Simulation summary

crystal	case	functional	remark	result
Mo(110)-(2×1) with 0.5 ML of O in threefold hollow sites	Mg atom (bonded to 6 C, and to 2 O of the surface) of intact adsorbed MgCp2, coverage 0.89 per nm²	PBEsol ΔSCF on r2SCAN+rVV10 geometries	its lab check passed, but had no case like this; partly dissociated, with a bond stretched by over 18%; its calibration, in a metal, may not carry over	Mg 2p3/2 binding energy (referenced to the Fermi level, calibrated to one measured line) 50.48 eV
bare amorphous InGaZnO4 substrate	Mg atom (in C5H5Mg; bonded to 3 C, and to 3 O of the surface) of reacted MgCp2 (split into C5H5Mg (on O and Zn) and C5H5 (on In)), coverage 0.86 per nm²	PBEsol ΔSCF on r2SCAN+rVV10 geometries	its lab check passed, but had no case like this; one small patch, and a learned potential made the glass; its calibration, in a metal, may not carry over; other products may be lower	BE(Mg 2p3/2) relative to E_vac of the surface prior to adsorption (single-line experimental calibration) 55.82 eV